crystal & system & theory & remark & ΔE_seg from a substitutional site in bulk WSi2 (negative = attractive) [eV] \\
\hline
Sb on Si sites at the (211) twin boundary in C11b WSi2 & solute on the Si site 2.5 Å away from the interface plane, boundary area of 0.85 nm² per solute atom & r²SCAN & not checked against measurements & -0.46 \\